Calculated properties

crystal, space group, system, method, remark, result
Sr2CuSi, R3m, "neutral Si vacancy, 28-atom cell, from the pure elements", optB88-vdW, doubtful: it includes the strain energy of another functional's geometry, formation energy 2.2 eV
w-boron nitride, #186, "point defect As_N, 1 in every 36 substituted", r2SCAN+D4, -, substitution energy 10.0 eV
Pb2CN2Cl2, #12, -, HSE06, -, volume 22 Å³ per atom
TiAgAl3, #160, "point defect V_Ti⁰, supercell size: 35 atoms", r2SCAN, -, mean outward shift of the defect site's first shell of neighbours 0.035 Å; largest shift of a host atom 0.076 Å
RuRh5Pd2, #139, "point defect V_Ru⁰, supercell size: 32 atoms", HSE06, -, density of states within about 0.4 eV of the Fermi level 0.958 states/eV per atom
B2 RhIn, -, "point defect Ta_Rh, Ta doping level: 6.25%", HSE06, -, density of states within about 0.4 eV of the Fermi level 0.392 states/eV per atom
Zn2InSb2, P-3m1, "(11-20) surface, 4.3 Å film", r2SCAN, doubtful, work function 4.7 eV
In3NP2(110) surface, #36, d_slab = 7.7 Å, PBEsol, -, ionization potential 5.4 eV
AlGa4NP4, #1, -, HSE06, -, density 4.073 g/cm³; mean distance to the nearest neighbour 2.154 Å; lattice constant a 5.258 Å; lattice constant b 6.421 Å; lattice constant c 6.430 Å; mean distance from Al to its nearest neighbour 1.911 Å
Cs2RuO2Cl4(100) surface, #139, d_slab = 14.5 Å, HSE06, -, theoretical band gap 3.0 eV
GaAlNP, Cm, "S substituting for P (site 2 of 3), 1 in 9", LDA, doubtful: it includes the strain energy of another functional's geometry, substitution energy -0.7 eV
CrGa3, #136, "point defect Ga_Cr⁰, supercell size: 32 atoms", PBEsol, "doubtful: the moment doesn't fit the electron count, so bands are partly filled on this k-mesh", net spin moment of the cell 0.586 μB; largest spin moment on one atom 0.163 μB
ScHfSn(100) surface, #129, d_slab = 8.4 Å, PBEsol, -, surface energy 1.7 J/m²
AcZnPO(100) surface, #129, d_slab = 14.3 Å, PBEsol+U, doubtful: it includes the strain energy of another functional's geometry, surface energy 0.9 J/m²
Ti3NbC2N2, #6, "point defect Sb_Nb (next to 4 C and 2 N), 1 in every 4 substituted", r2SCAN+SOC, -, density of states within about 0.4 eV of the Fermi level 0.359 states/eV per atom
Fe6SiGe2, P-62m, "(10-10) surface, 22.3 Å film", BEEF-vdW, -, work function 4.8 eV
AuGaTe3, P-1, "(010) surface, 12.8 Å film", HSE06, -, electron affinity 4.5 eV
wurtzite-stannite CZSiS, -, "point defect Nb_Si, 1 in every 4 substituted", HSE06, -, lattice constant a 7.448 Å; lattice constant b 6.498 Å; lattice constant c 6.184 Å; mean distance from the doped site to its 4 nearest neighbours 2.339 Å; change in volume per atom 2.067 %
Ag4Zn, #12, -, r2SCAN, -, density of states within about 0.4 eV of the Fermi level 0.251 states/eV per atom
Al4PAs3, #121, "point defect Al_P⁰, supercell size: 64 atoms", WC, -, net spin moment of the cell 1.999 μB; largest spin moment on one atom 0.185 μB
Hf2Zr2TiS10, #8, "point defect Ti_Zr⁰ (site 2 of 2), 30-atom supercell, elemental reference states", HSE06+D3(BJ), doubtful: it includes the strain energy of another functional's geometry, formation energy 1.1 eV
RhCoCuAl3(010) surface, #38, d_slab = 8.3 Å, PBEsol, -, density of states within about 0.2 eV of the Fermi level 0.414 states/eV per atom
Mg4RhPd2Au, R-3m, "neutral Au-on-Rh antisite, 32-atom cell, from the pure elements", r2SCAN+SOC, doubtful: it includes the strain energy of another functional's geometry, formation energy -0.3 eV
MgSn3O4, #12, "2D sheet, 2 layers thick", MACE-MPA-0+D3(BJ) (machine-learned potential), -, cleavage energy 0.5 J/m²
YbRhIn5, P4/mmm, "La substituting for Yb, 1 in 4", PBEsol, doubtful, density of states within about 0.4 eV of the Fermi level 1.067 states/eV per atom
ScNb2Si2, #127, -, r2SCAN, -, theoretical band gap 0.0 eV
Pd2Cu7AlSn2, Imm2, -, r2SCAN, doubtful: it includes the strain energy of another functional's geometry, energy of mixing from Pd2Cu7Sn3 and Pd2Cu7Al3 in the Imm2 structure 3.817 meV/atom
CaAgF3, #161, -, PBEsol, without LO-TO splitting, highest zone-center phonon frequency 408 cm⁻¹
RuWO5(110) surface, #51, d_slab = 6.7 Å, r2SCAN+rVV10, -, surface energy 1.8 J/m²
silicon monotelluride, #166, "2D sheet, 1 ML", HSE06, -, work function 3.7 eV
HfZrCu6, Pmm2, "Fe substituting for Cu (site 3 of 4), 1 in 24", SevenNet-0 (machine-learned potential), doubtful: it relaxed to a cell whose proportions differ from the given one's by over 8%, substitution energy 0.2 eV
Fe3Pt, I4/mmm, -, PBEsol, -, formation energy 0.0 eV per atom